DFT results

formula	space group	method	result	measured
Hf2CuSi4	Cmcm, no. 63	r2SCAN meta-GGA	ρ 8.15 g/cm3; formation energy with respect to competing phases 3 meV atom⁻¹; atomisation energy per atom 5.56 eV per atom; N(EF) 0.25 per eV per atom	-
Cu2Al	P-62m, no. 189	r2SCAN meta-GGA	ρ 6.86 g/cm3; formation energy with respect to competing phases 66 meV atom⁻¹; atomisation energy per atom 3.96 eV per atom; N(EF) 0.21 per eV per atom	-
SmSI-type hafnium nitride chloride	-	r2SCAN+rVV10	ρ 7.46 g/cm3; formation energy with respect to competing phases -159 meV atom⁻¹; atomisation energy per atom 6.46 eV per atom	-
zinc phosphorus trisulfide	C2/m, no. 12	optB86b-vdW	ρ 3.22 g/cm3; formation energy with respect to competing phases 1 meV atom⁻¹	density = 3.18 g/cm³ (monoclinic)
TaReO6	R3, no. 146	r2SCAN+rVV10	ρ 7.45 g/cm3; formation energy with respect to competing phases 20 meV atom⁻¹; atomisation energy per atom 6.46 eV per atom	-
AgNbSe3	Cmcm, no. 63	r2SCAN+rVV10	ρ 6.90 g/cm3; formation energy with respect to competing phases 10 meV atom⁻¹; atomisation energy per atom 4.26 eV per atom; N(EF) 0.06 per eV per atom	-
3R-tantalum diselenide	-	r2SCAN+rVV10	ρ 8.39 g/cm3; N(EF) 0.47 per eV per atom	density = 8.6 g/cm³ (3R)
BaAlO(BO3)	Pccn, no. 56	r2SCAN meta-GGA	ρ 3.74 g/cm3; formation energy with respect to competing phases 6 meV atom⁻¹; atomisation energy per atom 6.42 eV per atom	-
dicalcium phosphate	P2_1, no. 4	DFT (PBEsol)	ρ 2.85 g/cm3	CaHPO4 (monetite, triclinic, P-1): density = 2.89 g/cm³ (single crystal, 298 K, calculated from X-ray cell)
Ca2Ta2O7	Fd-3m	r2SCAN meta-GGA	ρ 6.48 g/cm3; formation energy with respect to competing phases 15 meV atom⁻¹; atomisation energy per atom 6.95 eV per atom	-
BaLaBrF4	R3m	r2SCAN+D3	ρ 5.37 g/cm3; formation energy with respect to competing phases 78 meV atom⁻¹	-
rubidium aluminum molybdate	P-3, no. 147	r2SCAN meta-GGA	ρ 3.63 g/cm3; atomisation energy per atom 5.64 eV per atom	-